Simulation summary

formula, space group, case, functional, ΔE vs. the undeformed cell [meV/atom], average in-plane stress (σxx + σyy)/2 (tensile > 0) [GPa]
ordered Zr0.5Ti0.5O2, Cm, +1.2% (010) biaxial strain, rigid-ion Morse (force field), 4.361, 4.134